Computed values

With r2SCAN, we obtain for orthorhombic Ca3GaIn2 [Cmmm, #65] a density of 4.308 g/cm³, a mean distance to the nearest neighbour of 3.219 Å, a lattice constant a of 5.352 Å, a lattice constant b of 16.06 Å, a lattice constant c of 3.764 Å and a mean distance from the Ga site to its 14 nearest neighbours of 3.475 Å. Calculations on CoAg3C6P6 [P-31m] with r2SCAN yield a density of 2.970 g/cm³, a mean distance to the nearest neighbour of 1.747 Å, a lattice constant c of 7.834 Å and a mean distance from the P site to its first shell of neighbours of 1.582 Å. With r2SCAN+D3(BJ), we obtain for monoclinic Br6F3La2Y [C2/m, #12] a density of 4.104 g/cm³, a mean distance to the nearest neighbour of 2.545 Å, a lattice constant a of 6.304 Å, a lattice constant b of 12.28 Å, a lattice constant c of 9.886 Å and a β of the conventional cell of 107.2 °. Calculations on Ti2SSeTe2 [P3m1] with r2SCAN+D3(BJ) yield a density of 5.348 g/cm³, a mean distance to the nearest neighbour of 2.633 Å, a lattice constant a of 3.554 Å, a lattice constant c of 13.11 Å and a mean distance from the Ti site to its 6 nearest neighbours of 2.646 Å. Calculations on orthorhombic MoSi6TiW [Fmm2, #42] with r2SCAN yield a density of 6.745 g/cm³, a mean distance to the nearest neighbour of 2.616 Å, a lattice constant a of 4.555 Å, a lattice constant b of 7.887 Å, a lattice constant c of 13.60 Å and a mean distance from the Ti site to its 10 nearest neighbours of 2.625 Å. With PBEsol, we obtain for trigonal BGa2P3 [P3m1, #156] a density of 3.925 g/cm³, a mean distance to the nearest neighbour of 2.156 Å, a lattice constant a of 3.630 Å, a lattice constant c of 9.016 Å and a mean distance from the P site to its first shell of neighbours of 2.222 Å. With HSE06, we obtain for SrMg2As2 [I4/mmm] a density of 3.906 g/cm³, a mean distance to the nearest neighbour of 2.824 Å, a lattice constant a of 4.245 Å, a lattice constant c of 13.49 Å and a mean distance from the As site to its 4 nearest neighbours of 2.658 Å. With r2SCAN, we obtain for monoclinic O4SiTi [P2/c, #13] a density of 4.353 g/cm³, a mean distance to the nearest neighbour of 1.790 Å, a lattice constant a of 4.354 Å, a lattice constant b of 5.231 Å, a lattice constant c of 4.692 Å and a β of the conventional cell of 92.35 °. Calculations on triclinic ordered Cs0.5Rb0.5SbS0.5Te1.5 [P1, #1] with r2SCAN yield a density of 4.211 g/cm³, a mean distance to the nearest neighbour of 2.856 Å, a lattice constant a of 6.853 Å, a lattice constant b of 7.277 Å, a lattice constant c of 7.611 Å and a mean distance from Rb to its 2 nearest neighbours of 3.513 Å. Calculations on ZrTi2CuO [I4/mcm] with r2SCAN yield a density of 6.234 g/cm³, a mean distance to the nearest neighbour of 2.222 Å, a lattice constant a of 5.567 Å, a lattice constant c of 9.162 Å and a mean distance from the Cu site to its 8 nearest neighbours of 2.743 Å. Calculations on tetragonal GeKO3 [P4mm, #99] with r2SCAN yield a density of 3.792 g/cm³, a mean distance to the nearest neighbour of 1.973 Å, a lattice constant a of 3.465 Å, a lattice constant c of 5.824 Å and a mean distance from the Ge site to its 5 nearest neighbours of 1.836 Å. With r2SCAN, we obtain for trigonal ordered Mg0.25Cd0.75Se0.75Te0.25 [P3m1, #156] a density of 5.066 g/cm³, a mean distance to the nearest neighbour of 2.651 Å, a lattice constant a of 4.386 Å, a lattice constant c of 14.28 Å and a mean distance from the Cd site to its 4 nearest neighbours of 2.709 Å. With r2SCAN, we obtain for MgZn3Te4 [P-4m2] a density of 5.086 g/cm³, a mean distance to the nearest neighbour of 2.672 Å, a lattice constant a of 4.375 Å, a lattice constant c of 12.47 Å and a mean distance from the Te site to its 4 nearest neighbours of 2.687 Å. With r2SCAN, we obtain for cubic Pt6SbSn [Fm-3m, #225] a density of 17.78 g/cm³, a mean distance to the nearest neighbour of 2.856 Å, a lattice constant a of 8.078 Å and a mean distance from the Pt site to its 12 nearest neighbours of 2.856 Å. Calculations on trigonal Cd2F6Zn [P-3m1, #164] with r2SCAN yield a density of 6.515 g/cm³, a mean distance to the nearest neighbour of 2.103 Å, a lattice constant a of 5.789 Å, a lattice constant c of 3.549 Å and a mean distance from the Cd site to its 12 nearest neighbours of 2.610 Å. Calculations on orthorhombic S2Zr [Pca21, #29] with r2SCAN yield a density of 4.253 g/cm³, a mean distance to the nearest neighbour of 2.540 Å, a lattice constant a of 6.431 Å, a lattice constant b of 6.105 Å, a lattice constant c of 6.180 Å and a mean distance from the Zr site to its 7 nearest neighbours of 2.633 Å. As measured, S2Zr (P-3m1) has a density of 3.82 g/cm³ (pycnometry). Calculations on monoclinic ordered AgBSe0.5Te1.5 [C2, #5] with r2SCAN yield a density of 6.342 g/cm³, a mean distance to the nearest neighbour of 2.320 Å, a lattice constant a of 11.39 Å, a lattice constant b of 6.152 Å, a lattice constant c of 5.955 Å and a β of the conventional cell of 118.7 °. Calculations on monoclinic ordered Ge0.125Si0.875 [Cm, #8] with r2SCAN yield a density of 2.739 g/cm³, a mean distance to the nearest neighbour of 2.357 Å, a lattice constant a of 12.81 Å, a lattice constant b of 3.865 Å, a lattice constant c of 6.693 Å and a β of the conventional cell of 100.0 °. Calculations on tetragonal Al2Nb3TiW2 [I4mm, #107] with r2SCAN yield a density of 9.314 g/cm³, a mean distance to the nearest neighbour of 2.776 Å, a lattice constant a of 4.670 Å, a lattice constant c of 12.23 Å, a mean distance from Ti to its 14 nearest neighbours of 2.972 Å and a mean distance from Nb to its 14 nearest neighbours of 2.977 Å. With r2SCAN, we obtain for YInF4 [C2/c] a density of 4.202 g/cm³, a mean distance to the nearest neighbour of 2.209 Å, a lattice constant a of 13.64 Å, a lattice constant b of 5.536 Å, a lattice constant c of 6.121 Å and a β of the conventional cell of 107.0 °. With r2SCAN, we obtain for CuInSTe [I212121] a density of 5.496 g/cm³, a mean distance to the nearest neighbour of 2.450 Å, a lattice constant a of 5.865 Å, a lattice constant b of 5.912 Å, a lattice constant c of 11.78 Å and a mean distance from the Cu site to its 4 nearest neighbours of 2.463 Å. With r2SCAN, we obtain for tetragonal NbPtRhZn [I-4m2, #119] a density of 12.72 g/cm³, a mean distance to the nearest neighbour of 2.738 Å, a lattice constant a of 3.978 Å, a lattice constant c of 7.528 Å and a mean distance from the Zn site to its 12 nearest neighbours of 2.763 Å. With r2SCAN, we obtain for rhombohedral CrF6Y [R-3, #148] (remark: doubtful: the cell's symmetry or starting geometry may have kept it from a lower structure) a density of 3.132 g/cm³. With r2SCAN, we obtain for CaHgAs [P-1] a density of 6.798 g/cm³, a mean distance to the nearest neighbour of 2.807 Å and a mean distance from Hg to its 4 nearest neighbours of 2.816 Å. Calculations on Hf2Pd3PtAu2 [C222] with r2SCAN yield a density of 15.89 g/cm³, a mean distance to the nearest neighbour of 2.842 Å, a lattice constant a of 5.729 Å, a lattice constant b of 8.060 Å, a lattice constant c of 5.726 Å and a mean distance from Pd to its 12 nearest neighbours of 2.859 Å. With r2SCAN, we obtain for hexagonal RhRu [P-6m2, #187] a density of 12.45 g/cm³, a mean distance to the nearest neighbour of 2.657 Å, a lattice constant a of 2.703 Å, a lattice constant c of 4.300 Å and a mean distance from the Rh site to its 12 nearest neighbours of 2.680 Å. With r2SCAN, we obtain for rhombohedral KO3Ta [R-3, #148] a density of 5.853 g/cm³, a mean distance to the nearest neighbour of 2.075 Å, a lattice constant a of 5.440 Å, a lattice constant c of 17.81 Å and a shortest distance from Ta to another atom of 1.933 Å. Measurements on KO3Ta (cubic perovskite, Pm-3m) find a density of 7.012 g/cm³. With r2SCAN, we obtain for trigonal BaGe2LaSn2 [P-3m1, #164] a density of 6.126 g/cm³, a mean distance to the nearest neighbour of 2.957 Å, a lattice constant a of 4.518 Å, a lattice constant c of 10.10 Å and a mean distance from the Sn site to its 3 nearest neighbours of 2.771 Å. Calculations on cubic GaNbPt [F-43m, #216] with r2SCAN yield a density of 10.85 g/cm³, a mean distance to the nearest neighbour of 2.610 Å, a lattice constant a of 6.027 Å and a mean distance from the Nb site to its 4 nearest neighbours of 2.610 Å. With r2SCAN, we obtain for rhombohedral B5BiP3Sb [R3m, #160] a density of 5.434 g/cm³, a mean distance to the nearest neighbour of 2.041 Å, a lattice constant a of 3.450 Å, a lattice constant c of 42.49 Å and a mean distance from the Bi site to its 4 nearest neighbours of 2.268 Å. With r2SCAN, we obtain for orthorhombic HgS4SnZn2 [Pmm2, #25] a density of 6.178 g/cm³, a mean distance to the nearest neighbour of 2.552 Å, a lattice constant a of 3.731 Å, a lattice constant b of 5.377 Å, a lattice constant c of 7.748 Å and a mean distance from Zn to its 6 nearest neighbours of 2.591 Å. Calculations on In2Ga4AsP3Sb2 [C2] with r2SCAN yield a density of 5.062 g/cm³, a mean distance to the nearest neighbour of 2.477 Å, a lattice constant a of 5.841 Å, a lattice constant b of 17.69 Å, a lattice constant c of 5.841 Å and a β of the conventional cell of 90.43 °.